Calculated properties

Compound & Space group & Functional & Remark & Bulk over shear modulus & Longitudinal sound speed [km/s] & Transverse sound speed [km/s] & Mean sound speed [km/s] & Debye temperature [K] & Minimum lattice thermal conductivity [W/(m K)] \\
\hline
tetragonal trinickel phosphide (Ni3P) & I-4 & DFT-r2SCAN & metallic, and in good metals electrons carry most of the heat & 3.51 & 6.15 & 2.79 & 3.15 & 426 & 1.4 \\
PrCuGe2 & Cmcm & DFT-r2SCAN & metallic, and in good metals electrons carry most of the heat & 1.94 & 4.58 & 2.53 & 2.82 & 312 & 0.74 \\
hexagonal La3Ir2In4 & P-6 & DFT-r2SCAN & metallic, and in good metals electrons carry most of the heat & 2.63 & 3.63 & 1.82 & 2.05 & 208 & 0.47 \\
orthorhombic Sc4B3C4 & Cmmm & DFT-r2SCAN & metallic, and in good metals electrons carry most of the heat & 2.95 & 7.97 & 3.85 & 4.33 & 575 & 1.7 \\
Pt5CuP & P4/mmm & DFT-r2SCAN & metallic, and in good metals electrons carry most of the heat & 3.27 & 4.40 & 2.05 & 2.31 & 280 & 0.78 \\
La3NiAg & C2/m & DFT-r2SCAN & metallic, and in good metals electrons carry most of the heat & 2.63 & 2.90 & 1.46 & 1.63 & 159 & 0.35 \\
HfZrTiIn & P4/nmm & DFT-r2SCAN & metallic, and in good metals electrons carry most of the heat & 1.76 & 4.45 & 2.53 & 2.82 & 304 & 0.70 \\
rhombohedral Mg3PdZn8 & R3m & DFT-r2SCAN & metallic, and in good metals electrons carry most of the heat & 1.73 & 4.97 & 2.84 & 3.15 & 378 & 0.96 \\
tetragonal Ti2MnGa & P4/mmm & DFT-r2SCAN & metallic, and in good metals electrons carry most of the heat & 1.93 & 6.51 & 3.60 & 4.01 & 493 & 1.3 \\
rhombohedral La2MgAl3 & R-3m & DFT-r2SCAN & metallic, and in good metals electrons carry most of the heat & 1.42 & 5.12 & 3.09 & 3.41 & 355 & 0.77 \\
C11H18CdO10 & P-1 & r²SCAN+rVV10 & - & 2.80 & 4.09 & 2.01 & 2.26 & 324 & 1.0 \\
monoclinic ZrNb3Mn8 & Cm & DFT-r2SCAN & metallic, and in good metals electrons carry most of the heat & 1.10 & 5.43 & 3.48 & 3.82 & 460 & 1.1 \\
monoclinic HfTa5C6 & C2/m & DFT-r2SCAN & metallic, and in good metals electrons carry most of the heat & 1.43 & 6.65 & 4.00 & 4.42 & 587 & 1.6 \\
orthorhombic Ca3LaB24 & Cmmm & DFT-r2SCAN & metallic, and in good metals electrons carry most of the heat & 1.55 & 9.97 & 5.87 & 6.50 & 895 & 2.6 \\
cubic Ba4CrPa3O12 & Im-3m & DFT-r2SCAN & - & 2.05 & 5.42 & 2.95 & 3.29 & 385 & 0.97 \\
monoclinic Sr2Au5Sn2 & C2/m & DFT-r2SCAN & metallic, and in good metals electrons carry most of the heat & 4.12 & 2.74 & 1.17 & 1.32 & 134 & 0.33 \\